compound, space group, system, method, remark, result
Mo(CO)* → Mo* + CO* on the Mo(321) surface, -, -, harmonic transition-state theory on optB88-vdW//rev-vdW-DF2, the same calculation in rev-vdW-DF2 missed its lab check on barriers, "log10 k_f(200 °C) in s⁻¹ 9.5; log10 k_f(300 °C) in s⁻¹ 10.2; log10 k_f(400 °C) in s⁻¹ 10.7; log10(k_rev/s⁻¹) at 300 °C, per site at unit coverages 10.9"
alpha-Al2O3, R-3c, "Se on O's site, net spin 0 μB at charge +4 and 1 μB at charge +3", r²SCAN, it has rearranged away from the named sites; one charge is never the lowest (negative U); an unsure charge correction; this method missed its lab check, transition level (4+/3+) above E_v 2.31 eV; transition level (4+/3+) below E_c 4.84 eV
amorphous WN with one added Rh atom, -, "largest interstitial voids as initial sites, relaxed, arithmetic mean over sites", r²SCAN, this method missed its lab check; a learned potential made the glass; the glass settled further at some sites; single hops understate the barrier to diffusion, "smallest single-jump activation barrier 1.45 eV; E_sol(TS) of the lowest-barrier hop, ref. bulk Rh 2.02 eV"
"β-Si₃N₄(0001) (θ_F = 6.0 nm⁻², θ_NH = 6.0 nm⁻²)", -, "ligand transfer F* + BCl3 → Cl* + BFCl2, which hands Cl to a top Si atom (originally bonded to 3 N and 1 F), simulation cell with a 1.50 nm² cross-section parallel to the surface", RPBE//r²SCAN+rVV10, r2SCAN+rVV10 missed its lab check on barriers, "ΔE‡ relative to the adsorbed state 2.00 eV; energy of the transition state relative to the isolated reactants 2.22 eV; activation energy of the reverse reaction, measured from the adsorbed products 1.80 eV; overall activation barrier including product desorption (maximum energy increase from any state to a subsequent one) 2.22 eV"
Ti2N, P42/mnm, "O trapped at a vacancy of Ti, O next to 5 Ti and 2 N", PBEsol on rescaled r²SCAN geometries, not checked against measurements, "binding energy of interstitial oxygen to the vacancy excluding ZPE (positive for attraction) 0.41 eV; O–vacancy binding energy (relative to interstitial O, positive for attraction, with r2SCAN ZPE correction) 0.42 eV"
a-In–Ga–Zn–O with cation ratio In:Ga:Zn = 10:1:1, -, "In atom (bonded to 5 O; 3.37 Å from the defect) at an O vacancy (charge +2; the missing O was bonded to 4 In; nearest metals In at 2.3 Å, In at 2.4 Å, In at 2.4 Å, In at 2.8 Å and In at 3.4 Å)", r²SCAN, "such values missed their lab check, which had only other elements; a learned potential made the glass; the sign means little, as η is near 1", ¹¹⁵In nuclear quadrupole coupling constant (C_Q) 152 MHz; quadrupolar asymmetry parameter η_Q 0.97
the reaction CH3N* → CH3* + N* on Si/Ti-terminated C54-TiSi2(131) (axes a < b < c), -, -, rev-vdW-DF2, this method missed its lab check, E_a from the adsorbed reactant 1.54 eV
gas-phase reaction Ru(C2H5)Cp(CO) + Si(CH3)(OSiH3)3 → Ru(Si(OSiH3)3)(C2H5)(CH3)Cp(CO), -, second reactant: a molecular model of a methyl; surface modeled: a low-k organosilicate, ωB97X-D3(BJ), -, interatomic distance of the former Si–C bond in the product 2.60 Å; MBO of the broken Si–C bond in the product 0.13; product Ru-Si bond length (bond formed by the reaction) 2.34 Å; Mayer bond order (MBO) of the newly formed Ru–Si bond in the product 0.80; product Ru-C bond length (bond formed by the reaction) 2.16 Å; Mayer bond order (MBO) of the newly formed Ru–C bond in the product 0.86
c-[CH(Si)CHCHCHCH] adsorbed on NiSi₂(111) with Si termination, -, -, rev-vdW-DF2, -, minimum Si-Si bond length between adsorbate and surface 2.34 Å; shortest adsorbate-to-substrate Si–Ni bond distance 2.38 Å; shortest adsorbate-to-substrate C–Si bond distance 1.96 Å; silicon–carbon bond length in the adsorbate 1.97 Å; largest C-C bond length inside the adsorbate 1.59 Å
"layer-ordered wurtzite AlN with Y on 16.7% of cation sites, filling one basal plane after the next adjacent one", -, "no applied stress, Al₄₀Y₈N₄₈ supercell, polarization reversed uniformly by way of the layered hexagonal phase", r²SCAN+rVV10, -, "ferroelectric polarization P_s along c, half of the total reversal 2P_s 125.1 μC/cm²; mean displacement of the anion sublattice relative to the cation sublattice 1.240 Å; mean effective charge of an anion over its switching displacement -2.90 e"
amorphous SiO₂ sandwiched between TiN(001) electrodes with 1.7 additional O atoms/nm², -, "Si atom (bonded to 1 H at 1.58 Å, 4 O at 1.71 to 1.89 Å and 1 N at 1.94 Å; bonded to the added H; 2.1 Å into the amorphous SiO2 from the electrode's outer plane) at interstitial H (2.0 Å into the amorphous SiO2 from the electrode's outer plane) in a stack", r²SCAN ΔSCF, atoms' shifts narrowly missed their lab check; one small model of the interface; the frozen core made Si's shifts 12% too large in test molecules, Si 2p chemical shift relative to the same atom in the absence of the defect -0.25 eV
one Co atom on a free-standing octahedral (1T) ZrS₂ monolayer missing one S atom from the upper face and a nearest S atom from the lower face, -, "as-landed position, N_sheet = 46 with PBC", r²SCAN+rVV10, the spin state depends on the k-mesh, "energy of the highest occupied state referenced to the atom-side vacuum level -5.30 eV; LUMO level, with the atom-side vacuum level as zero -5.14 eV"
an O vacancy near the interface of amorphous Al2O3 on amorphous SiO2, -, "5.9 Å into the amorphous SiO2 from interface 1, at a site bonded to 2 Si", HSE06, one site in one model; not converged with the cell's size; this method missed its lab check, "effective electron correlation energy, U_eff, of the defect in charge state +1 0.09 eV; effective electron correlation energy, U_eff, of the defect in charge state 0 3.07 eV; effective electron correlation energy, U_eff, of the defect in charge state -1 0.56 eV"
the reaction acac* + O* → CH3C(O)CHC(CH2)O* + OH* on Ru(10-15), -, acac: acetylacetonate, harmonic transition-state theory on optB88-vdW//rev-vdW-DF2, the same calculation in rev-vdW-DF2 missed its lab check on barriers, "lg(k_f/s⁻¹) at 200 °C, site-normalised, unit coverages -1.0; lg(k_f/s⁻¹) at 300 °C, site-normalised, unit coverages 1.3; lg(k_f/s⁻¹) at 400 °C, site-normalised, unit coverages 3.0; log10(k_rev/s⁻¹) at 300 °C, per site at unit coverages 2.3"
"CHNH(a) → CH(a) + NH(a), NiAl(110), Al/Ni termination", -, -, harmonic transition-state theory on optB88-vdW//rev-vdW-DF2, the same calculation in rev-vdW-DF2 missed its lab check on barriers, "log10 k_f(200 °C) in s⁻¹ 4.4; log10 k_f(300 °C) in s⁻¹ 5.9; log10 k_f(400 °C) in s⁻¹ 7.0; log10(k_rev/s⁻¹) at 300 °C, per site at unit coverages 1.5"
"SiCl₄ adsorbed on OH-terminated Si(111), with one OH on each top Si atom", -, 0.87 intact molecules per nm², RPBE-D3//r²SCAN+rVV10, not checked against measurements; an idealized termination, "adsorption energy, defined as E(adsorbate/surface) − E(surface) − E(free adsorbate) -0.33 eV"
interstitial H in amorphous In-Ga-Zn oxide (In:Ga:Zn = 1:2:1), -, "charge +1, as a hydroxyl whose O is bonded to Ga at 1.92 Å, Ga at 1.99 Å, with the next O 1.87 Å from H", r²SCAN, a learned potential made the glass; this method's wavenumbers just missed their lab check, harmonic ν(O-H) 3413 cm⁻¹; interatomic distance of the O–H bond 0.981 Å; Bader charge of H 0.61 e
sp²-hybridized amorphous BN, -, "one Ar atom, at the minimum-energy site of one simulation cell, centre 2.79 Å from the closest atom of the guest-free glass, closest contact Ar···N = 2.97 Å", r²SCAN+rVV10, not checked against measurements; the glass is a bond-switching model, "ΔE_sol (free gas → dissolved state, negative if exothermic) 0.06 eV; change in zero-point energy on dissolution 0.02 eV"
the gas-phase dissociative electron attachment e⁻ + HfF(NH2) → Hf(NH2) + F⁻, -, -, ωB97M-V//ωB97X-D3(BJ), not checked against measurements; the spin-orbit correction may lower a closed shell slightly too much, thermodynamic threshold energy at 0 K 3.51 eV
gas-phase ion-pair formation e⁻ + MoCpMe → MoMe⁺ + Cp⁻ + e⁻, -, -, PBE0-D3(BJ)//ωB97X-D3(BJ), not checked against measurements, thermodynamic threshold energy at 0 K 8.76 eV
W(110) (bare) against a-Si₃N₄ terminated by NH₂ at 4.3 per nm² and NH at 4.3 per nm², -, "initial uptake of (cyclopentadienyl)trimethoxohafnium after the inhibitor acetic acid (100 Pa; a full layer wherever it stays), precursor supplied at 10 Pa", transition-state theory on optB88-vdW//r²SCAN+rVV10 (no better than guessing on published processes), "r2SCAN+rVV10 missed its lab check on sticking probabilities; first steps on ideal surfaces, not a film's selectivity; one patch of a glass that a learned potential made; the slab has a lower form; this approach missed its lab check on selectivity; uptake on Si3N4 may be too low; uptake on W(110) is rough", log10 of the W(110)/Si₃N₄ uptake rate ratio at 150 °C -19.0; log10 of the W(110)/Si₃N₄ uptake rate ratio at 250 °C -15.4; log10 of the W(110)/Si₃N₄ uptake rate ratio at 350 °C -13.0
cubic Al₂Ca, Fd-3m, Ca–vacancy pair on the Al sublattice, PBEsol + transition-state theory with r²SCAN vibrations, the same calculation in r2SCAN missed its lab check on diffusion in compounds, base-10 logarithm of the defect diffusivity in cm²/s at 300 °C -12.4
SnF₄ (001) surface, -, "ligand transfer F* + SiHCl(CH3)2 → Cl* + SiHF(CH3)2, which hands Cl to a top Sn atom (originally bonded to 6 F), simulation cell with a 1.65 nm² cross-section parallel to the surface", r²SCAN+rVV10, -, Bader charge on the reacting Sn atom in the transition state 2.75 e; Bader charge on the reacting F atom in the transition state -0.76 e; Bader charge on the reacting Si atom in the transition state 2.82 e; Bader charge on the reacting Cl atom in the transition state -0.54 e
a-In–Ga–Zn–O with cation ratio In:Ga:Zn = 3:1:1, -, "O atom (bonded to 3 In and 1 Ga; to 3 In without the defect; 3.72 Å from the defect) at an O vacancy (charge +2; the missing O was bonded to 1 In and 2 Ga; nearest metals Ga at 2.0 Å, In at 2.1 Å, Ga at 2.3 Å, Zn at 2.7 Å and In at 3.4 Å)", HSE06 on r²SCAN geometries, such values missed their lab check; a learned potential made the glass, ¹⁷O quadrupole coupling constant (C_Q) 1.97 MHz